DFT results

hydroxylated α-cristobalite SiO2(101) (single silanols, 4.9 OH/nm²), reaction Ga-O-H* + SiH(NMe2)3 → Ga-O-SiH(NMe2)2* + HNMe2 (next cycle's ligand exchange; following O-H* + GaMe3 → O-GaMe2* + CH4 and then O-GaMe2* + H2O → O-GaMe(OH)* + CH4 and then O-GaMe(OH)* + H2O → O-Ga(OH)2* + CH4; the grafted Ga is bonded to one O and one OH of the surface), 1.63 nm² cell by r²SCAN+rVV10 (remark: this method missed its lab check on barriers; a barrierless path may exist; a higher saddle may lie on the way; a lower path may exist; the by-product is still bonded; the starting surface has a lower form) → ΔE‡_rev (adsorbed products → TS) 0.53 eV